First-principles data

gaseous RhClF2 by PBE0-D3(BJ)//ωB97X-D3(BJ) (remark: the singlet is spin-contaminated, so the true gap may be twice this) -> energy of the singlet relative to the triplet 32.9 kJ/mol
bare (110) surface of InP, band of the In-O stretch of O bonded to In and Mo (one mode per cell) at the reacting site after the step MoO2Cl2 → MoO2Cl* + Cl*, 1.5 nm² cell by rev-vdW-DF2 (remark: the product may have lower forms) -> mean length of the stretching bonds 2.445 Å
one Cr atom on free-standing monolayer 1H-MoS2 with one S vacancy in the upper face, at 4% biaxial tension by rev-vdW-DF2 on r²SCAN+rVV10 geometries (remark: the same calculation in r2SCAN+rVV10 missed its lab check; the top is a crossing of two electronic states) -> energy relative to the free atom (at the transition state for passing through) -0.91 eV, energy relative to an adatom on the pristine sheet (at the transition state for passing through) 0.88 eV
o-HfO2 (Pca2_1), P at an interstitial site by DD-RSH-CAM (remark: a lower state may be missing; the guest may have taken a host atom's site; this method missed its lab check) -> lowest stable charge -3 e
amorphous In-Ga-Zn oxide (In:Ga:Zn = 1:4:1), O atom (bonded to 3 Ga and 1 Zn at 1.82 to 2.14 Å), defect-free, quenched sample 5 by HSE06 on r²SCAN geometries (remark: such values missed their lab check; a learned potential made the glass) -> quadrupole coupling C_Q of ¹⁷O -3.26 MHz
gaseous BMe3(PMe3), name: trimethyl(trimethylphosphine)boron by G0W0@ωB97X-D3(BJ)//ωB97X-D3(BJ) (remark: not checked against measurements) -> binding energy of occupied level 11 (counted from the highest, with levels of like energy grouped) 20.9 eV, binding energy of occupied level 12 (counted from the highest, with levels of like energy grouped) 22.1 eV, binding energy of occupied level 13 (counted from the highest, with levels of like energy grouped) 23.1 eV, binding energy of occupied level 14 (counted from the highest, with levels of like energy grouped) 25.0 eV
unmodified silver (111), ordered monolayer of the alcohol C4H10O (R-OH → RO* + ½ H2, R = butyl), 4.63 molecules per nm², 1 per cell by rev-vdW-DF2 (remark: this kind of calculation missed its lab check; such changes were mostly too negative) -> change in work function on coating -0.90 eV
NbAl3 (I4/mmm), Ca diffusing by the vacancy mechanism, on Al's site, paired with a vacancy of Al by PBEsol on r²SCAN geometries (remark: not checked against measurements; activation energies built on it missed their lab check) -> migration barrier (within the (001) plane) 1.40 eV, upper bound on the migration barrier (in all three dimensions) 2.04 eV, top of the highest hop in which the guest moves (above the lowest guest-vacancy pair) 1.40 eV
hydroxylated rutile-phase SnO2(110) with 4.7 on-top OH and 4.7 bridging OH per square nanometre, C atom (in CHO2; bonded to H and 2 O) of the adsorbed product of the step OH* + HCOOH → O2CH* + H2O, coverage 0.78 per nm² by r²SCAN on r²SCAN+rVV10 geometries (remark: the product may have lower forms; less sure, as electrons probably drifted into a level that the hole pulls down) -> Bader charge of C (with the core hole, counting its charge) 0.55 e, adsorbate's gain of Bader electrons with the core hole (which overstates the charge transfer) 0.25
β-Si3N4(0001) with 6.0 NH2 and 6.0 NH per nm², band of the rock of NH2 bonded to two Si (one mode per cell) at the reacting site before the step N-MoCl4* + NH3 → N-MoCl3(NH2)* + HCl (earlier: MoCl5 binds at N-H and loses Cl as HCl; one surface proton had also moved), 1.5 nm² cell by rev-vdW-DF2 (remark: not checked against measurements; less sure, as it couples to atoms that were held) -> infrared intensity (per cell, field normal to the surface) 6.3 km/mol
a free-standing (111) film of 6 cation layers cut from polar orthorhombic (Pca21) HfO2, polar axis c, 1×2 cell, with 2 × (OH⁻ added on the positive face and H⁺ added on the negative face), doped with 2 Al for Hf and 1 O vacancy per 90 Å² cell, dopants in the outermost cation layer at the polarization's negative face by LDA on r²SCAN+rVV10 geometries (remark: the same calculation in r2SCAN+rVV10 missed its lab check; includes a lasting rearrangement of the host) -> segregation energy from the film's middle (negative if favorable) -1.123 eV per Al
Mo2C (Pbcn), Sb migration by the vacancy mechanism, on Mo's site, paired with a vacancy of Mo, axes a < c < b by PBEsol on r²SCAN geometries (remark: the same calculation in r2SCAN missed its lab check) -> activation energy of diffusion at a fixed vacancy concentration 2.13 eV